DFT (PBEsol) run on AlB2-type tantalum diboride in P6/mmm finished: N(E) within ~0.2 eV of E_F = 0.327 states/eV per atom, mean magnitude of the group velocity on the Fermi surface = 8.884 10⁵ m/s
AM05 run on orthorhombic SnGe in Amm2 finished: N(E) within ~0.2 eV of E_F = 0.394 states/eV per atom
DFT (PBEsol) run on orthorhombic Au₃Ag₄ in Immm, uniaxial [100] strain of +1.5% finished: N(E) within ~0.2 eV of E_F = 0.256 states/eV per atom, ΔE vs. the undeformed cell = 0.770 meV/atom, σ (uniaxial, tension positive) = 1.134 GPa
hybrid DFT (HSE06) run on Ag4SnTe4 in I-42m finished: N(E) within ~0.2 eV of E_F = 0.303 states/eV per atom
EV93 run on V3Fe2 in P4/mmm finished: N(E) within ~0.2 eV of E_F = 1.112 states/eV per atom, spin polarisation of the electronic states near the Fermi level = 44.06 %, highest spin moment of any atom = 1.202 Bohr magnetons
revTPSS run on tetragonal BaPtSi₃ in I4mm finished: N(E) within ~0.2 eV of E_F = 0.334 states/eV per atom
DFT (r2SCAN) run on YCuGe in P-6m2 (remark: doubtful: it relaxed to a cell whose proportions differ from the given one's by over 8%) finished: N(E) within ~0.2 eV of E_F = 0.560 states/eV per atom, mean magnitude of the group velocity on the Fermi surface = 4.315 10⁵ m/s
HSE06+D3(BJ) run on monoclinic NiNb₂S₄Se₂ in C2/m, applied [001]–[010] shear of +1.2% finished: N(E) within ~0.2 eV of E_F = 0.140 states/eV per atom